Calculated properties

With r2SCAN, we obtain for MoRu3Y2 in #166 an interband ε2 (0.5 eV) of 75, an interband ε2 (0.75 eV) of 50, an interband ε2 (1 eV) of 38, an interband ε2 (1.25 eV) of 35, an interband ε2 (1.5 eV) of 36 and an interband ε2 (2 eV) of 32.
Calculations on NiPt3Sn4Sr2 in #115 with r2SCAN yield an interband ε2 (3 eV) of 5.4 and an interband ε2 (5 eV) of 6.8.
With r2SCAN, we obtain for CrSn2 in #70 an interband ε2 (3 eV) of 20 and an interband ε2 (5 eV) of 8.1.
With r2SCAN, we obtain for Cr3W4 in #191 an interband ε2 (3 eV) of 27 and an interband ε2 (5 eV) of 14.
With r2SCAN, we obtain for AuGaPd2 in #123 an interband ε2 (0.5 eV) of 63, an interband ε2 (0.75 eV) of 27, an interband ε2 (1 eV) of 30, an interband ε2 (1.25 eV) of 23, an interband ε2 (1.5 eV) of 14 and an interband ε2 (2 eV) of 12.
Calculations on BaGa2In in #62 with r2SCAN yield an interband ε2 (3 eV) of 15 and an interband ε2 (5 eV) of 6.0.
Calculations on HNi2 in #164 with r2SCAN yield an interband ε2 (3 eV) of 8.1 and an interband ε2 (5 eV) of 4.5.
With r2SCAN, we obtain for GaMg12Zn6 in #148 an interband ε2 (3 eV) of 4.8 and an interband ε2 (5 eV) of 0.96.